DFT results

| Compound | System | Theory | Remark | ¹¹⁵In quadrupolar coupling constant C_Q [MHz] |
|---|---|---|---|---|
| amorphous In-Zn oxide (In:Zn = 5:1) | In atom (bonded to 5 O at 2.08 to 2.22 Å), defect-free, quenched sample 4 | LAK on r²SCAN geometries | such values missed their lab check, which had only other elements; a learned potential made the glass | 228 |